Calculated properties

DFT (PBEsol) gives a (010)-oriented surface of HNiOCl [R3m, #160] (6.5 Å thick film) (remark: doubtful: the result may have an error that comes from the set-up or the analysis) a largest on-site spin moment of 1.533 Bohr magnetons.

DFT (PBEsol) predicts that LiCN [Pnma, #62] (remark: doubtful) has a hole effective mass m<sub>h</sub>* harmonically averaged over directions of 6.204 m_e.

hybrid DFT (HSE06) predicts that a neutral oxygen monovacancy (next to 1 Hf, 1 Nb and 1 Ti) in HfNbTi<sub>2</sub>O<sub>8</sub> [C222, #21] (36 atoms/cell) has an electronic DOS in a window of about ±0.4 eV centered on the Fermi energy of 0.104 states/eV per atom, a spin polarization near the Fermi level of 67.09 %, a total magnetic moment per cell of 2.999 Bohr magnetons and a largest on-site spin moment of 0.577 Bohr magnetons.

r²SCAN+rVV10 predicts that a (100)-oriented surface of CoSn<sub>2</sub> [I4/mcm, #140] (12.6 Å thick film) has an electronic DOS in a window of about ±0.2 eV centered on the Fermi energy of 0.636 states/eV per atom.

DFT (LDA) gives a sheet of InGeS3 [P-31m] (4 layers) an E<sub>vac</sub> − E<sub>CBM</sub> of 5.09 eV.

rev-vdW-DF2 gives a (010)-oriented surface of double perovskite Sr<sub>2</sub>YSbO<sub>6</sub> (8.8 Å thick film) an E<sub>vac</sub> − E<sub>CBM</sub> of 3.66 eV.

DFT (r2SCAN) gives neutral titanium on the aluminum site (8-fold site) in TiCo<sub>2</sub>Al<sub>3</sub> [P4/mmm, #123] (supercell size: 24 atoms, reference: pure elements) a formation energy E<sub>f</sub> of -0.04 eV.

HSE06+D3(BJ) gives Nb4Se3S5 [Cm] an atomic volume of 18.6 Å³ per atom.

DFT (r2SCAN) predicts that the (11-20) surface of MgCdSe2 [R-3m] (5.9 Å film) has an E<sub>surf</sub> of 0.82 J/m^2.

DFT (r2SCAN) predicts that Ga3BP2Sb2 [Cm] has an electronic DOS in a window of about ±0.4 eV centered on the Fermi energy of 0.046 states/eV per atom.

LDA (VWN) predicts that a neutral copper monovacancy in V<sub>2</sub>PdCu [P4/mmm, #123] (32 atoms/cell) has an electronic DOS in a window of about ±0.4 eV centered on the Fermi energy of 1.081 states/eV per atom.

DFT (PBEsol) predicts that ZrPd<sub>14</sub>Bi [P4/mmm, #123] has an electronic DOS in a window of about ±0.4 eV centered on the Fermi energy of 1.027 states/eV per atom.